Formula & System & Theory & Remark & Electron affinity (EA) [eV] \\
\hline
HfSSe & 2D sheet, +1.6% uniaxial strain along a shortest lattice vector & SCAN & - & 5.02 \\
BiSbSe3 & sheet, -2% biaxial strain in its plane & PBEsol & - & 4.68 \\
InS & 2D sheet, on the lattice of InSe & HSE06@PBE & - & 4.64 \\
GaAsP$_{2}$ & 2D sheet, +1.5% uniaxial strain along a shortest lattice vector & HSE06@PBE & doubtful & 5.02 \\
SnSSe & 2D sheet, +2% biaxial strain in its plane & PBEsol & - & 5.42 \\
SnPtTe$_{4}$ & 2D sheet & r2SCAN & - & 4.83 \\
HfTiS$_{2}$Se$_{2}$ & 2D sheet, +3% biaxial strain in its plane & PBE & doubtful & 5.43 \\
Pb3ICl5 & sheet & RPBE & doubtful & 3.83 \\
Sc$_{2}$SeTe$_{2}$ & 2D sheet, +2% uniaxial strain in its plane, at right angles to a shortest lattice vector & HSE06 & - & 4.31 \\
Al$_{2}$SeS & 2D sheet & r2SCAN & - & 3.87 \\
SnBiSbTe$_{4}$ & 2D sheet & HSE06@PBE & - & 4.20 \\
CdBr$_{2}$ & 2D sheet & PBE+D3(BJ) & - & 3.80 \\
Bi$_{2}$Te$_{3}$ & 2D sheet & LDA & - & 4.57 \\
PbSeO$_{3}$ & 2D sheet, -1.5% biaxial strain in its plane & PBE & - & 1.80 \\
TiF$_{3}$ & 2D sheet & HSEsol & doubtful: this k-mesh is coarse for a metal & 3.99 \\
Al$_{2}$TeSe & 2D sheet & PBEsol+D3(BJ) & doubtful & 3.72 \\